When orthorhombic TaCu (Pmmn) is calculated with DFT-r2SCAN, the electronic DOS in a window of about ±0.2 eV centered on the Fermi energy is 0.425 states/eV per atom, the mean carrier speed at the Fermi energy is 4.677 10⁵ m/s, the isotropically averaged Drude plasma energy is 4.394 eV and the orientationally averaged ρλ figure of merit is 13.73 10⁻¹⁶ Ω m².
We ran DFT-PBEsol on tetragonal Ti$_3$MnFe$_2$ (P4/mmm) (under 4 GPa) and found that its electronic DOS in a window of about ±0.2 eV centered on the Fermi energy is 0.609 states/eV per atom, its spin polarization P close to the Fermi level is -24.88 % and its largest local spin magnetic moment μ$_{spin}$ is 0.358 Bohr magnetons.
We ran WC on tetragonal ordered Hf$_{0.75}$Ti$_{0.25}$N (P4/mmm) and found that its electronic DOS in a window of about ±0.2 eV centered on the Fermi energy is 0.360 states/eV per atom.
When monoclinic SnPtS$_2$Te$_2$ (P2/m) ([100] axis strained uniaxially by -2.4%) is calculated with HSE06+D3(BJ), the electronic DOS in a window of about ±0.2 eV centered on the Fermi energy is 0.065 states/eV per atom.